{"compound": "the reaction Co(tmeda)Cl2* + Si* → Co(tmeda)Cl* + SiCl* on Co(0001)", "system": "tmeda: tetramethylethylenediamine", "method": "rev-vdW-DF2", "remark": "this method puts whole depositions too far uphill; a bond is so stretched that an adsorbate may be little more than its pieces; a pose with a barely broken bond is lower", "energy change of the surface reaction, each species adsorbed on its own [eV]": 0.04}
{"compound": "reaction NH* + O* → OH* + N* on Al-terminated D023-ZrAl3(110)", "method": "RPBE//rev-vdW-DF2", "remark": "not checked against measurements", "energy change of the surface reaction, each species adsorbed on its own [eV]": 0.58}
{"compound": "α-cristobalite SiO2(101) with a single-silanol density of 4.9 nm⁻²", "system": "reaction O-H* + O-AlMe(OiPr)* → (O)2Al(OiPr)* + CH4 (later ligand exchange; following O-H* + AlMe2(OiPr) → O-AlMe(OiPr)* + CH4; the grafted Al is bonded to one O and one OH of the surface), periodic cell with a 1.63 nm² cross section", "method": "transition-state theory on RPBE//r2SCAN+rVV10", "remark": "r2SCAN+rVV10 missed its lab check on barriers", "log_10 of the elementary rate constant k in s⁻¹ for passage over the barrier at T = 100 °C": 3.3, "log_10 of the elementary rate constant k in s⁻¹ for passage over the barrier at T = 200 °C": 5.2, "log_10 of the elementary rate constant k in s⁻¹ for passage over the barrier at T = 300 °C": 6.5, "log_10 of the elementary rate constant k in s⁻¹ for passage over the barrier at T = 400 °C": 7.4}
{"compound": "P21/c monoclinic phase of Hf0.5Zr0.5O2 with Ba dopants at 6.25% of cation sites and charge-neutralizing O vacancies at 3.12% of sites", "system": "epitaxial constraint: polar phase (001), biaxial strain 0%, orientation of lowest energy for this phase, 1 SQS, Hf15Zr15Ba2O62", "method": "HSE06 on r2SCAN+rVV10 geometries", "remark": "not checked against measurements", "theoretical band gap (counting any defect levels) [eV]": 5.5}
{"compound": "monoclinic ZrO2", "space_group": "P21/c", "system": "Al on Zr's site next to N on O's site, charge +1, spin 1/2, on the O site with 3 Zr at a mean 2.09 Å, about C1 symmetry, nucleus: Zr with 7 O at 2.01 to 2.37 Å, 2.97 Å from the atom with the most spin", "method": "DD-PBE0 on HSE06 geometries", "remark": "this charge is never the stable one; the isotropic part lacks core polarization", "⁹¹Zr dipolar hyperfine term T (A∥ = a_iso + 2T) [MHz]": -1.78}
{"compound": "4H-silicon carbide", "system": "antisite silicon on the carbon sublattice adjacent to a vanadium-on-silicon substitution, 4H polytype, charge +2, spin 1/2, on the hexagonal site of C and the hexagonal site of Si, about Cs symmetry, nucleus: Si with 4 C at 1.86 to 1.93 Å and 1 V at 2.64 Å, 2.64 Å from the atom with the most spin", "method": "r2SCAN on HSE06 geometries", "remark": "the isotropic part lacks core polarization", "Si-29 contact hyperfine constant [MHz]": -6.61, "²⁹Si anisotropic hyperfine parameter b (with A∥ = a + 2b) [MHz]": 0.39}
{"compound": "gas-phase dissociative ionization e⁻ + SnMe3(GeH3) → SnMe2(GeH3) + CH3⁺ + 2 e⁻", "method": "CCSD(T)//ωB97X-D3(BJ)", "remark": "not checked against measurements", "0 K thermochemical threshold energy [eV]": 12.74}
{"compound": "MgZnO2", "space_group": "Pmc21, No. 26", "system": "Al_i center, alloy with an ordered atomic arrangement", "method": "DFT-r2SCAN", "r_min(Al–O), charge state q = +3 [Å]": 1.76, "r_min(Al–O), charge state q = +1 [Å]": 1.81}
{"compound": "H/Si(111) at a coverage of one H on every top-layer Si atom", "system": "etch step (*Si)GeH2(OH) + H(g) → *Si• + GeH3(OH)(g) (H• breaking the last Ge-Si back bond, from the Ge side), periodic slab with a lateral area of 1.15 nm²", "method": "transition-state theory on HSE06-D3(BJ)//r2SCAN+rVV10 with a CCSD(T) cluster correction", "remark": "this method missed its lab check on barriers; a lower path may exist; for an etchant aimed at that atom, though a free one may go elsewhere; semilocal DFT tends to lower or remove radicals' barriers", "log10 of the elementary-step rate per free surface site in s⁻¹ from the gas at p = 1 Torr and T = 25 °C": 0.4, "log10 of the elementary-step rate per free surface site in s⁻¹ from the gas at p = 1 Torr and T = 250 °C": 2.5, "log10 of the elementary-step rate per free surface site in s⁻¹ from the gas at p = 1 Torr and T = 600 °C": 3.7}
{"compound": "aluminum nitride (AlN)", "system": "Pt_Al center, total magnetic moment 2 μB for q = +1 and 3 μB for q = 0", "method": "DD-r2SCAN", "ΔQ (+1/0) [amu^½ Å]": 2.89, "maximum atomic displacement between charge states +1 and 0 [Å]": 0.25}
{"compound": "slab model of the monoclinic Hf0.5Zr0.5O2 (-111) surface (P21/c, free-standing, 6 cation layers)", "system": "Hf and Zr in alternate planes, bare, doped with 1 N for O and 1 F for O per 44 Å² cell, dopants in the middle layers", "method": "PBEsol on r2SCAN+rVV10 geometries", "remark": "not checked against measurements", "N dopant solution energy vs. HF and NH3 taken in and H2O expelled [eV per N]": 1.576, "magnitude of the dopant-induced change in the vacuum potential step across the slab [eV]": 0.13}
{"compound": "hydroxyl-covered (0001) face of alpha-Al2O3 bearing 15.3 bridged OH groups per square nanometre", "system": "Sb atom (in Cl2Sb; bonded to 2 Cl, and to O of the surface) of the adsorbed product of the step O-H* + SbCl3 → O-SbCl2* + HCl, 0.73 nm⁻² coverage", "method": "PBEsol ΔSCF on r2SCAN+rVV10 geometries", "remark": "its lab check passed, but had no case like this; its calibration, in a metal, may not carry over; the product may have lower forms; less sure, as electrons probably drifted into a level that the hole pulls down", "binding energy Eb of the antimony 3d5/2 level with respect to the vacuum level of the surface without adsorbates (calibrated to one measured line) [eV]": 534.44}